DFT results

A sheet of In3Ga3S3Te2Se was studied in DFT (PBEsol) (remark: doubtful: the cell and its end members may not have kept one structure), where its mixing energy relative to isostructural InGaSSe and InGaSTe sheets equals -3.267 meV per atom.